Calculated properties

- monoclinic hafnium oxide, F(O)-Hᵢ, in its lowest form at each charge: HSE06 (remark: the pair may not be bound; it may have changed its form; not checked against measurements) (+2/0) charge transition level above the VBM at -2% biaxial strain in the (001) plane 3.777 eV
- pair of neutral K and Au atoms in vacuum, lowest electronic state found, head-on collision, by centre-of-mass energy: scalar-relativistic Hartree-Fock (remark: not checked against measurements) turning-point distance for a collision energy of 1000 eV 0.628 angstrom, turning-point distance for a collision energy of 3000 eV 0.442 angstrom
- pristine Ru(0001) against a methylated amorphous SiO₂ model of SiOCH bearing 2.8 Si-CH₃ and 1.4 OH groups per nm², initial uptake of RuO4 after the inhibitor butanal (100 Pa; a layer with a one-molecule gap in each cell wherever it stays), precursor at 10 Pa: transition-state theory on optB88-vdW//r2SCAN+rVV10 (no better than guessing on published processes) (remark: r2SCAN+rVV10 missed its lab check on sticking probabilities; first steps on ideal surfaces, not a film's selectivity; one patch of a glass that a learned potential made; the slab may have a lower form; this approach missed its lab check on selectivity; uptake on Ru(0001) may be too high; uptake on SiOCH may be too low) orders of magnitude by which uptake on Ru(0001) is faster than on SiOCH at 150 °C 12.0, orders of magnitude by which uptake on Ru(0001) is faster than on SiOCH at 250 °C 10.5, orders of magnitude by which uptake on Ru(0001) is faster than on SiOCH at 350 °C 9.5
- H⁻ formation from gaseous SbH₃ by electron-induced ion-pair dissociation, leaving SbH₂⁺: PBE0-D3(BJ)//ωB97X-D3(BJ) (remark: not checked against measurements) thermochemical reaction threshold ΔE(0 K) 10.86 eV
- bare amorphous InGaZnO4, surface Zn atom (bonded to 3 O, and to C of the adsorbate; 1.6 Å below the adsorbate-free surface's top heavy atom) beside intact adsorbed GaMe3, coverage 0.86 per nm²: r2SCAN ΔSCF on r2SCAN+rVV10 geometries (remark: its lab check passed, but had no case like this; one small patch, and a learned potential made the glass; its calibration, in a metal, may not carry over; at best metastable, as a reacted form is lower) Zn 2p3/2 XPS binding energy referred to the vacuum level of the surface before adsorption and calibrated to a single measured peak 1027.46 eV
- OH-terminated amorphous SiO₂ (4.1 OH nm⁻²), C atom (in C3H7Cl2Si; bonded to 2 H and 2 C) of the adsorbed product of the step O-H* + Si(nPr)Cl3 → O-Si(nPr)Cl2* + HCl, coverage 0.69 per nm²: r2SCAN+rVV10 (remark: one small patch, and a learned potential made the glass; the surface is metastable, as it has a lower form; the product may have lower forms) r(C-H) 1.09 angstrom, C-C bond length (min) 1.52 angstrom, d_max(C–C) 1.54 angstrom, height z (z = 0 at the top heavy atom of the adsorbate-free surface) 1.6 angstrom
- the gas-phase dissociation InH3(NH3) → InH3 + NH3: B2GP-PLYP-D3(BJ)//ωB97X-D3(BJ) (remark: not checked against measurements) BDE at 0 K 0.72 eV
- platinum dialuminide (PtAl₂) (Fm3̄m), (111) face, outer planes as cut: Pt/Al/Al/Pt at depths of 0.0/0.9/2.6/3.4 Å: r2SCAN+rVV10//rev-vdW-DF2 (remark: not checked against measurements) surface formation energy (at mid-range chemical potentials) 2.6 J/m²
- monolayer MoS2, etch step ClF3(g) → ClF2 (near the surface, with no covalent bond to it) + F (on 1 S), where the ClF2 is held as an anion (ClF3 breaking its Cl-F bond), 1.40 nm² cell: r2SCAN+rVV10 net Bader charge on the reacting Cl atom at the saddle point 0.83 e, net Bader charge on the reacting F atom at the saddle point -0.40 e
- MoOCl₄ on Mo(110) with 8.0 preadsorbed Cl atoms per nm², 1.12 nm² cell: RPBE//rev-vdW-DF2 (remark: the same calculation in rev-vdW-DF2 missed its lab check on clean surfaces; the layer rearranges into a higher form than its reference, and a lower one may exist; an adsorbed state may be short-lived) E_ad (negative = bound) 0.83 eV
- SrTiO₃ in the perovskite structure with 1 vacant Ti site and 2 vacant O sites for every 8 formula units, lowest arrangement found, stress-free, space group P1: r2SCAN+rVV10 (remark: not checked against measurements) average distance from Sr to its bonded neighbors 2.722 angstrom, shortest Sr–X bond (X = any bonded atom) 2.557 angstrom, effective coordination number (ECN) of strontium 10.3, max. Sr displacement from ideal site 0.23 angstrom, average distance from Ti to its bonded neighbors 1.924 angstrom, shortest Ti–X bond (X = any bonded atom) 1.717 angstrom
- gas-phase reaction TeH(NEtMe) → TeH(NHMe) + C2H4: transition-state theory on ωB97M-V//PBE0-D3(BJ) (remark: not checked against measurements) base-10 logarithm of the high-pressure limiting rate constant (in s⁻¹) at 200 °C -17.3, base-10 logarithm of the high-pressure limiting rate constant (in s⁻¹) at 300 °C -11.9, base-10 logarithm of the high-pressure limiting rate constant (in s⁻¹) at 400 °C -8.1
- reaction (Cp)* → cyclo[CCHCHCHCH]* + H* on Ni-terminated δ-Ni2Si(100) (axes b < a < c): RPBE//rev-vdW-DF2 (remark: not checked against measurements) Δ_rE for separately adsorbed species 0.62 eV
- Ti(NMe2)4 adsorbed on bare Co(0001), coverage 0.68 per nm², intact: vdW-DF2 (remark: the same calculation in r2SCAN+rVV10 missed its lab check) energy of adsorption, negative when adsorption is favorable -0.71 eV
- gas-phase reaction Hf(MeCp)2(CH3)2 + HOSiH2OSiH2OH → Hf(OSiH2OSiH2OH)(MeCp)(CH3)2 + MeCpH, path: direct proton transfer from the second OH; second reactant: a molecular model of a pair of neighbouring silanols; surface modeled: silica; MeCpH: 1-methylcyclopentadiene: transition-state theory with Eckart tunneling on ωB97M-V//ωB97X-D3(BJ) (remark: not checked against measurements; part of the path wasn't followed, so the barrier may be higher) log10 of the high-pressure-limit rate constant (cm³ molecule⁻¹ s⁻¹) at 100 °C -28.0, log10 of the high-pressure-limit rate constant (cm³ molecule⁻¹ s⁻¹) at 200 °C -25.8, log10 of the high-pressure-limit rate constant (cm³ molecule⁻¹ s⁻¹) at 300 °C -24.3, log10 of the high-pressure-limit rate constant (cm³ molecule⁻¹ s⁻¹) at 400 °C -23.3
- AlPdLi₂ (F4̄3m), averaged over orientations, single crystal with fully diffuse surfaces: PBEsol + a Boltzmann size-effect model (remark: not checked against measurements; its bulk resistivity comes from a calculation that missed its lab check) ρ(295 K) of a square wire, w = h = 5 nm 22.9 μΩ-cm, ρ(295 K) of a square wire, w = h = 10 nm 15.0 μΩ-cm, ρ(295 K) of a square wire, w = h = 20 nm 11.0 μΩ-cm, ρ(295 K) of a square wire, w = h = 50 nm 8.60 μΩ-cm